DFT results

crystal & space group & case & functional & remark & result \\
\hline
HfZrTi6Si8 & Cmmm & - & DFT-PBEsol & doubtful: the cell and its end members may not have kept one structure & excess enthalpy over a mechanical mixture of Pmmm HfTi$_{3}$Si$_{4}$ and Pmmm ZrTi$_{3}$Si$_{4}$ 0.075 meV per atom \\
ScLiO$_{2}$ & P4$_{1}$2$_{1}$2 & (001) surface, 6.6 Å film & DFT (r2SCAN) & - & computed minimum direct band gap 3.873 eV \\
CuPt-ordered AlGaAs$_{2}$ & - & (11-20) surface, 12.1 Å film & DFT-PBEsol & - & ionization energy 5.16 eV \\
CuAu-type BiNa & - & substitutional titanium on the sodium site, 1 in 16 & DFT-PBE & - & substitution energy 0.78 eV \\
η-AuSn4 & Ccce & (110) surface, 8.6 Å film & SevenNet-0 (machine-learned potential) & - & surface energy σ 0.22 J m⁻² \\
ReWO$_{6}$ & P4/mmm & - & DFT-PBEsol & - & density of electronic states g(E) within roughly 0.4 eV on either side of the Fermi level 0.166 states/eV per atom \\
In$_{2}$Al$_{2}$PAs$_{3}$ & Pmm2 & - & DFT-PBE & - & B$_{0}$ 61 GPa \\
AgNO$_{2}$ & Imm2 & 2D sheet, 3 layers & PBE0@PBE & - & computed VBM–CBM gap 3.04 eV \\